Q: What does PBEsol + Landauer transport give for Mg at the Σ5 (001) twist grain boundary in fcc Cu (substituting for Cu, 3.13 solute atoms per nm²) (remark: the same calculation in r2SCAN missed its lab check on pure metals' clean boundaries; may not be converged)?
A: The change in specific resistance relative to the clean grain boundary is 0.025 fΩ m², the specific resistance is 0.185 fΩ m², the average reflection probability R is 17.1 % and the area-normalized Landauer conductance is 0.9211 ×10¹⁵ S/m².

Task: estimate the PBEsol + Landauer transport result for Cu substituting for Ru at the Σ3 (112)[1-10] symmetric tilt grain boundary in CsCl-type RuAl (4.59 solute atoms per nm²) (remark: the same calculation in r2SCAN missed its lab check on pure metals' clean boundaries; the solute changed the boundary's structure; may not be converged).
Answer: change in specific resistance relative to the clean grain boundary 0.763 fΩ m², specific resistance 1.39 fΩ m², average reflection probability R 65.4 % and area-normalized Landauer conductance 0.4725 ×10¹⁵ S/m²

Q: What does LAK + Landauer transport give for substitutional B (on Si) at the (131) twin interface in Strukturbericht C54 TiSi2 (2.74 solute atoms per nm², with a the shortest axis and c the longest) (remark: the same calculation in r2SCAN missed its lab check on pure metals' clean boundaries; may not be converged)?
A: The change in specific resistance relative to the clean grain boundary is -0.060 fΩ m², the specific resistance is 1.85 fΩ m², the average reflection probability R is 53.7 % and the area-normalized Landauer conductance is 0.2909 ×10¹⁵ S/m².

Q: What does LAK + Landauer transport give for interstitial C at the asymmetric 52.2° grain boundary (3 -4 0)/(2 -11 10) (Σ75) in fcc Rh (site ranked 3 of 141 from the most stable by a learned potential, 0.92 solute atoms per nm²) (remark: the same calculation in r2SCAN missed its lab check on pure metals' clean boundaries)?
A: The change in specific resistance relative to the clean grain boundary is 0.015 fΩ m², the specific resistance is 0.418 fΩ m², the mean electron reflection probability for incidence from the (3 -4 0) grain is 49.7 %, the mean electron reflection probability for incidence from the (2 -11 10) grain is 49.2 % and the area-normalized Landauer conductance is 1.184 ×10¹⁵ S/m².

Q: What does r2SCAN + Landauer transport give for F at the Σ5 (310)[001] symmetric tilt grain boundary in bcc Mo (interstitial, 6.37 solute atoms per nm²) (remark: this method missed its lab check on pure metals' clean boundaries; the solute changed the boundary's structure)?
A: The change in specific resistance relative to the clean grain boundary is 0.803 fΩ m², the specific resistance is 1.47 fΩ m², the average reflection probability R is 64.3 % and the area-normalized Landauer conductance is 0.4380 ×10¹⁵ S/m².

Task: estimate the PBEsol + Landauer transport result for Mo impurity at the hcp Ru (11-24)[1-100] symmetric tilt GB (substituting for Ru, 3.1 solute atoms per nm²) (remark: the same calculation in r2SCAN missed its lab check on pure metals' clean boundaries; may not be converged).
Answer: change in specific resistance relative to the clean grain boundary 0 fΩ m², specific resistance 0.742 fΩ m², average reflection probability R 56.5 % and area-normalized Landauer conductance 0.7620 ×10¹⁵ S/m²

Task: estimate the LAK + Landauer transport result for O at the Σ5 (210)[001] symmetric tilt grain boundary of Ir (fcc) (interstitial, 3.03 solute atoms per nm²) (remark: the same calculation in r2SCAN missed its lab check on pure metals' clean boundaries; the solute changed the boundary's structure).
Answer: change in specific resistance relative to the clean grain boundary 0.227 fΩ m², specific resistance 0.714 fΩ m², average reflection probability R 59.0 % and area-normalized Landauer conductance 0.8266 ×10¹⁵ S/m²

Task: estimate the r2SCAN + Landauer transport result for Cl substituting for Al at the Σ3 (111)[1-10] symmetric tilt grain boundary in CsCl-type NiAl (7.04 solute atoms per nm²) (remark: this method missed its lab check on pure metals' clean boundaries; the solute changed the boundary's structure; the solute may have parted the grains; may not be converged).
Answer: change in specific resistance relative to the clean grain boundary 5.34 fΩ m², specific resistance 6.04 fΩ m², average reflection probability R 86.7 % and area-normalized Landauer conductance 0.1436 ×10¹⁵ S/m²

Q: What does PBEsol + Landauer transport give for the θ-CuAl2 asymmetric 31° (-5 -3 4)/(-3 2 1) GB with interstitial C (site ranked 86 of 95 from the most stable by a learned potential, 0.91 solute atoms per nm²) (remark: the same calculation in r2SCAN missed its lab check on pure metals' clean boundaries)?
A: The change in specific resistance relative to the clean grain boundary is 0.088 fΩ m², the specific resistance is 1.02 fΩ m², the mean electron reflection probability for incidence from the (-5 -3 4) grain is 50.7 %, the mean electron reflection probability for incidence from the (-3 2 1) grain is 49.2 % and the area-normalized Landauer conductance is 0.4901 ×10¹⁵ S/m².

Q: What does LDA + Landauer transport give for Mn-for-Si substitution at the (110) twin boundary of MnP-structure NiSi (1.47 solute atoms per nm²) (remark: the same calculation in r2SCAN missed its lab check on pure metals' clean boundaries; what a magnetic solute adds depends strongly on the functional; may not be converged)?
A: The change in specific resistance relative to the clean grain boundary is 0.17 fΩ m², the specific resistance is 1.31 fΩ m², the average reflection probability R is 44.9 % and the area-normalized Landauer conductance is 0.3417 ×10¹⁵ S/m².

Task: estimate the LAK + Landauer transport result for interstitial O at the (112)[1-10] symmetric tilt grain boundary in C11b MoSi2 (1.22 solute atoms per nm²) (remark: the same calculation in r2SCAN missed its lab check on pure metals' clean boundaries; may not be converged; sensitive to the cell, as the crystal has few channels).
Answer: change in specific resistance relative to the clean grain boundary 11.8 fΩ m², specific resistance 28.1 fΩ m², average reflection probability R 76.6 % and area-normalized Landauer conductance 0.02721 ×10¹⁵ S/m²

Q: What does LAK + Landauer transport give for interstitial H at the Σ11 (113)[1-10] symmetric tilt grain boundary in fluorite CoSi2 (1.07 solute atoms per nm²) (remark: the same calculation in r2SCAN missed its lab check on pure metals' clean boundaries)?
A: The change in specific resistance relative to the clean grain boundary is 0.22 fΩ m², the specific resistance is 2.27 fΩ m², the average reflection probability R is 64.3 % and the area-normalized Landauer conductance is 0.2836 ×10¹⁵ S/m².

Task: estimate the r2SCAN + Landauer transport result for the Σ75 (3 -4 0)/(2 -11 10) asymmetric GB (52.2°) of CsCl-type RhAl with Rh occupying Al sites (lowest arrangement found, 1.5 antisite atoms per nm²) (remark: this method missed its lab check on pure metals' clean boundaries; includes any change in the boundary's own structure).
Answer: change in specific resistance relative to the clean grain boundary -0.98 fΩ m²

Q: What does r2SCAN + Landauer transport give for C solutes at the symmetric Σ3 (111)[1-10] tilt boundary in bcc W (interstitial, 2.87 solute atoms per nm²) (remark: this method missed its lab check on pure metals' clean boundaries; the functionals differ widely on the added resistance; may not be converged)?
A: The change in specific resistance relative to the clean grain boundary is -0.11 fΩ m², the specific resistance is 1.36 fΩ m², the average reflection probability R is 53.5 % and the area-normalized Landauer conductance is 0.3928 ×10¹⁵ S/m².

Q: What does r2SCAN + Landauer transport give for the O-decorated Σ3(111)/[1-10] coherent twin GB in fcc-Al (interstitial, 7.24 solute atoms per nm²) (remark: this method missed its lab check on pure metals' clean boundaries; the solute hardly binds there; the solute's site lies off the boundary plane; may not be converged)?
A: The change in specific resistance relative to the clean grain boundary is 0.681 fΩ m², the specific resistance is 0.817 fΩ m², the average reflection probability R is 53.3 % and the area-normalized Landauer conductance is 0.6522 ×10¹⁵ S/m².

Q: What does PBEsol + Landauer transport give for interstitial H at the Σ3 (112)[1-10] symmetric tilt grain boundary in L12 Al3Sc (0.61 solute atoms per nm²) (remark: the same calculation in r2SCAN missed its lab check on pure metals' clean boundaries; may not be converged)?
A: The change in specific resistance relative to the clean grain boundary is 0.020 fΩ m², the specific resistance is 1.75 fΩ m², the average reflection probability R is 49.7 % and the area-normalized Landauer conductance is 0.2836 ×10¹⁵ S/m².